First-principles data

crystal & space group & method & remark & result \\
\hline
Al3PdMg & Pnma & r²SCAN & metallic, and in good metals electrons carry most of the heat & Pugh ratio (K/G) 2.72; longitudinal sound velocity 5.67 km s⁻¹; speed of sound (transverse waves) 2.82 km s⁻¹; average elastic wave velocity vm 3.16 km s⁻¹; characteristic Debye temperature Θ 362 K; minimum lattice thermal conductivity 0.93 W m⁻¹ K⁻¹ \\
AlGaSeS & P3m1 & r²SCAN+SOC & - & hole-band spin splitting 0.00 meV; energy separation of the spin-split conduction bands 0.00 meV \\